Simulation summary

| compound | case | functional | remark | surface stress along the 3.01 Å cell edge (tensile positive) [N/m] | τ_⊥ (surface stress normal to the 3.01 Å cell edge, tension positive) [N/m] | magnitude of the surface stress f_xy (x along the 3.01 Å cell edge) [N/m] |
|---|---|---|---|---|---|---|
| (110) slab in vacuum with 10 cation layers cleaved from bulk rock-salt ZnO (space group Fm-3m) | bare surfaces | r2SCAN+rVV10 | not checked against measurements | -2.49 | 6.83 | 0.01 |